DFT results

DFT (PBEsol) gives the (1 0 0) facet of PuCu₂Si₂ in I4/mmm, tetragonal (5.9-Å-thick slab) (remark: not the ground state) an E_vac − EF of 4.05 eV.

DFT-LDA gives a neutral Ge interstitial in Si₃CGe₂ in P3m1, trigonal (relative to the pure elements, supercell of 24 atoms) (remark: doubtful: it includes the strain energy of another functional's geometry) a defect formation enthalpy ΔHf of 0.13 eV.

HSE12 gives Cu substituting for Pd (site 2 of 2) in TiPd3 in I4/mmm (1 in 24) an electronic DOS in a window of about ±0.4 eV centered on the Fermi energy of 0.279 states/eV per atom.

DFT (PBEsol) gives a neutral Pt vacancy defect (next to 5 Mg and 3 Zr) in Mg₂ZrPt₃ in P3̄m1, trigonal (36-atom simulation cell) an electronic DOS in a window of about ±0.4 eV centered on the Fermi energy of 0.485 states/eV per atom.

r2SCAN meta-GGA gives ordered ScSi₀.₅Ge₀.₅ in Pm, monoclinic a ρ of 4.255 g/cc, an average nearest-neighbor distance ⟨dNN⟩ of 2.640 Å, an average nearest-neighbor distance around Si (CN = 2) of 2.515 Å and an average nearest-neighbor distance around Ge (CN = 2) of 2.515 Å.

r2SCAN meta-GGA predicts that YCuMo₂O₈ in P1̄, triclinic has a real refractive index (193 nm) of 1.713 and an optical constant k at λ = 193 nm of 0.876.

PET-MAD-S 1.6 (machine-learned potential) predicts that the (0 0 1) facet of Sr₂NbN₃ in C2/c, monoclinic (18.7-Å-thick slab) has an E_surf of 1.02 J m⁻².

r²SCAN+D3(BJ)+SOC gives Ag₂AlF₅ in Immm, orthorhombic a computed Eg (direct) of 2.103 eV.

r²SCAN+D3(BJ) predicts that Cr substituting for Mo in W₂MoS₄Se₂ in P6̄m2, hexagonal (substitution level 1/4) has a computed maximum bandgap in the neighbourhood of the Fermi energy of 1.061 eV and a computed gap between the highest occupied and lowest unoccupied levels of 1.061 eV.

HSE06 hybrid DFT gives CdSiPAs in I2₁2₁2₁, orthorhombic a length of lattice vector a of 5.763 Å, a unit-cell edge length b of 5.843 Å and a unit-cell edge length c of 10.72 Å.

r²SCAN+D3(BJ) gives the (0 1 0) facet of RbHS in P2₁/m, monoclinic (20.2-Å-thick slab) an E_surf of 0.29 J m⁻².

DFT (PBEsol) predicts that Pd substituting for Cu in NbCuAl₂ in P4/mmm, tetragonal (substitution level 1/8) has an electronic DOS in a window of about ±0.4 eV centered on the Fermi energy of 0.323 states/eV per atom.

PET-OMat-S (machine-learned potential) gives Ca4Ag3Bi in R-3m a stiffness matrix element C44 of 17.42 GPa, a Voigt-Reuss-Hill Poisson ratio ν_VRH of 0.291, a longitudinal wave velocity of the polycrystalline aggregate of 3.273 km/s, a polycrystalline transverse sound velocity of 1.778 km/s and an elastic Debye temperature θD of 196.1 K.

r2SCAN meta-GGA predicts that neutral antisite Se on the Te sublattice in SrLaAgSeTe₂ in Cmcm, orthorhombic (36-atom simulation cell) has a computed maximum bandgap in the neighbourhood of the Fermi energy of 1.463 eV and a computed gap between the highest occupied and lowest unoccupied levels of 1.463 eV.

DFT (PBEsol) predicts that Cd substituting for Ti in orthorhombic BaTiO₃ (doped with 8.33% cadmium) has a length of lattice vector a of 3.999 Å, a unit-cell edge length b of 5.687 Å, a unit-cell edge length c of 5.694 Å, a mean distance between the dopant and its 6 nearest neighbours of 2.217 Å and a ΔV/V (per-atom volumes) of 2.084 %.

r2SCAN meta-GGA gives a neutral Hf vacancy defect in HfAuAg in I4mm, tetragonal (27-atom simulation cell) an electronic DOS in a window of about ±0.4 eV centered on the Fermi energy of 0.366 states/eV per atom.